With HISS, we obtain for a Si dangling bond (backed by three Si, a centre of the Pb family) near the interface of HfO2/SiO2 on Si(110) (0.6 Å into the Si from interface 4, the lower (110) face of Si against SiO2, total charge 0, reaction: Si• + H2 → Si-H + H) (remark: one path at one site in one model; the released atom ends up bonded, not free; the same calculation in HSE06 missed its lab check) an energy barrier from the initial state to the transition state of 1.14 eV, an Ea,rev of 1.20 eV and a ΔE_rxn of -0.06 eV. Calculations on the band of the bend of CH bonded to two C and Ta (the lower in wavenumber of 2 such; one mode per cell) at the reacting site after the step RuCp2 → Ru(C5H5)* + C5H5* on clean (110) surface of tantalum (A_cell = 1.2 nm²) with GGA-PBEsol (remark: not checked against measurements; the product may have lower forms) yield an IR intensity per cell with the field normal to the surface of 1.3 km/mol. Calculations on an In atom (neighbours O at 2.06, 2.06, 2.07 and 2.17 Å; nearest metal Ga at 3.15 Å; 2.32 Å from the defect) at an O vacancy (charge +2; the missing O was bonded to 2 In and 1 Ga; nearest metals Ga at 2.0 Å, In at 2.3 Å, In at 2.6 Å, Ga at 2.9 Å and Ga at 3.7 Å) in amorphous In-Ga mixed oxide with a molar In-to-Ga ratio of 2:1 with HSE06 ΔSCF on r2SCAN geometries (remark: not checked against measurements; a learned potential made the glass; without the cell's charged background, about 0.2 eV higher per unit of positive charge) yield an EB(In 3d) − ⟨EB(In 3d, defect-free film)⟩ of 0.72 eV. With r2SCAN on r2SCAN+rVV10 geometries, we obtain for a surface Mo atom (bonded to 10 Mo, and to 2 C of the adsorbate; level with the adsorbate-free surface's top heavy atom; one of 2 alike) beside intact adsorbed MgCp2 on clean (110) surface of molybdenum (at a coverage of 0.89/nm²) (remark: partly dissociated, with a bond stretched by over 18%) a ground-state q_Bader(Mo) of 0.26 e and a q_Bader(Mo) with the core hole (hole charge included) of -0.21 e. Calculations on an O atom (bonded to 4 Hf at 2.09 to 2.48 Å; 2.5 Å from the defect's centre; 4.2 Å into the monoclinic HfO2(010) from the electrode's outer plane) at an O vacancy (4.4 Å into the monoclinic HfO2(010) from the electrode's outer plane) in a stack of metal-insulator-metal stack of monoclinic (010) HfO2 with (001) TiN electrodes with LAK ΔSCF on r2SCAN geometries (remark: atoms' shifts narrowly missed their lab check; one small model of the interface; the stack has a lower, rebuilt form) yield an O 1s chemical shift relative to the same atom in the absence of the defect of 0.13 eV. Calculations on 2H-MoSe2 (space group P63/mmc) with Ru replacing 4.17% of the Mo atoms (6.7×10²⁰ cm⁻³) (bulk, supercell with neutral dopants, fixed undoped r2SCAN+rVV10 lattice, Wyckoff site symmetry mm2, spin-orbit coupling omitted) with TASK on r2SCAN+rVV10 geometries (remark: not checked against measurements; another form is close in energy, and other methods may prefer it; other states lie between the host-like edges) yield a theoretical minimum filled-to-empty band gap E_gap of the doped material across the Brillouin-zone sampling points of 0.450 eV. Calculations on N on O's site next to a vacancy of In in bixbyite In2O3 (space group Ia-3) (charge 0, spin 1, on the In site with 6 O at a mean 2.19 Å, about C1 symmetry, nucleus: In with 6 O at 2.12 to 2.22 Å, 4.91 Å from the atom with the most spin) with DD-PBE0 on HSE06 geometries yield a CQ(¹¹⁵In) of -108 MHz and a net unpaired spin inside the atomic Voronoi polyhedron of 0.001 electrons. With r2SCAN+rVV10, we obtain for a surface Rh atom (bonded to 9 Rh, and to O of the adsorbate; 0.1 Å above the adsorbate-free surface's top heavy atom; one of 2 alike) beside reacted Cr(CO)6 (split into C4CrO4 (on Rh) and 2 × CO (on Rh)) on clean (111) surface of rhodium (at a coverage of 1.01/nm²) (remark: other products may be lower) a min. Rh-Rh bond distance of 2.61 angstrom, a longest Rh-Rh bond distance of 2.75 angstrom and a Rh(surface)-O(adsorbate) bond distance of 2.26 angstrom.